First-principles data

Task: estimate the r2SCAN+rVV10 result for the (0001) surface of NiThTe (P-3m1) (no spin).
Answer: surface energy 0.17 J m-2

Q: What does DFT-PBE give for the (0001) surface plane of AuScSi (P6̄m2, #187) (another cut of the same face)?
A: The surface energy is 1.37 J m-2.

Q: What does DFT-PBE give for the (112) surface plane of TiSb₂ (titanium diantimonide) (I4/mcm, #140)?
A: The surface energy is 0.82 J m-2.

Q: What does DFT (r2SCAN) give for the (0001) surface plane of Cu₂SmLiP₂ (P3̄m1, #164) (another cut of the same face)?
A: The surface energy is 0.81 J m-2.